DFT results

- orthorhombic Pr3Zn11 (space group Immm): DFT-r2SCAN highest phonon energy ħω_max 28 meV
- Zr3P (space group P42/n): DFT-PBEsol highest phonon energy ħω_max 42 meV
- hexagonal Hf5Si3 (space group P63/mcm): DFT-r2SCAN highest phonon energy ħω_max 47 meV
- cubic InAl3P4 (space group P-43m), p-type transport: PBEsol on HSE06 bands + SOC highest phonon energy ħω_max 58 meV